[ωB97M-V//r2SCAN+rVV10] Si0.5Ge0.5(100)-(2×1), with one H on each dimer atom, reaction Si-H* + PH2(tBu) → Si-PH(tBu)* + H2 (PH2(tBu) = (tert-butyl)phosphine), 1.22 nm² cell (remark: not checked against measurements; one random arrangement of the alloy): reaction energy including product desorption, relative to the separated reactants = -0.34 eV
[r2SCAN+rVV10] clean copper (110) surface, reaction C5H14NSi* → CH2* + C4H12NSi* at a full inhibitor layer of (dimethylamino)trimethylsilane (bound by SiMe3(NMe2) → SiC5H14N* + ½ H2; 1.9 per nm²), 1.08 nm² periodic slab model (remark: this method missed its lab check on layers' densities and losses; the products may lie far above their lowest places): reaction energy before product desorption = 1.19 eV